DFT results

| compound | space group | functional | remark | net moment [μB per atom] |
|---|---|---|---|---|
| Co5Pd | No. 123 | r2SCAN meta-GGA | - | 1.67 |
| BeSiO3 | No. 20 | r2SCAN meta-GGA | - | 0.00 |
| LiMnNiGe | No. 216 | DFT (PBE) | - | 1.00 |
| lanthanum monoxide | No. 164 | DFT (PBE) | - | 0.00 |
| Mg2NiH6 | No. 225 | DFT (PBE) | - | 0.00 |
| jacutingaite (HgPt2Se3) | - | r2SCAN+rVV10 | - | 0.00 |
| NaMnS2 | No. 122 | r2SCAN meta-GGA | - | 0.00 |
| CrVWO6 | No. 102 | r2SCAN+U | - | 0.00 |
| LiAuI2 | No. 122 | DFT (PBE) | - | 0.00 |
| Na3CaCoFe3O8 | No. 1 | r2SCAN meta-GGA | - | 0.12 |
| BaPa2O6 | No. 194 | r2SCANh | - | 0.00 |
| Na2UTe2O10 | No. 12 | r2SCAN meta-GGA | - | 0.00 |
| KCd4Pb | No. 63 | r2SCAN meta-GGA | - | 0.00 |
| MnAs2Se2S2 | No. 15 | r2SCAN+rVV10 | - | 0.00 |
| Ca2TcO4 | No. 55 | r2SCAN meta-GGA | - | 0.00 |
| LaGeI | No. 164 | r2SCAN+rVV10 | - | 0.00 |
| Pb2ZrO4 | I4/mmm | r2SCAN+rVV10 | - | 0.00 |
| K4Cu2Sb3Te8 | No. 166 | r2SCAN meta-GGA | - | 0.00 |
| Li6Mn2O5 | No. 2 | r2SCAN meta-GGA | - | 0.00 |
| RbF | Amm2 | r2SCAN+rVV10 | - | 0.00 |
| CaV2O6 | C2/m | r2SCAN+U | - | 0.00 |
| fluorite-type MgF2 | Fm-3m | r2SCAN0 | - | 0.00 |
| CdThV2O8 | No. 119 | r2SCAN+rVV10 | - | 0.00 |
| Cs2HgTa2O7 | No. 44 | r2SCAN meta-GGA | - | 0.00 |
| Fe3V3O8 | No. 166 | r2SCAN meta-GGA | - | 0.50 |
| AgZn2InS4 | No. 7 | r2SCAN+rVV10 | - | 0.00 |
| Sc5Co2In4 | No. 55 | r2SCAN meta-GGA | the magnetic order is undecided | 0.00 |
| Rb2MgF6 | No. 10 | PBE0 | - | 0.00 |
| FePd7 | No. 194 | r2SCAN meta-GGA | - | 0.75 |
| BaTi2P2 | No. 139 | r2SCAN meta-GGA | - | 0.00 |
| CaY3H6 | No. 164 | DFT (PBE) | - | 0.00 |
| Sr2H3I | No. 164 | r2SCAN meta-GGA | - | 0.00 |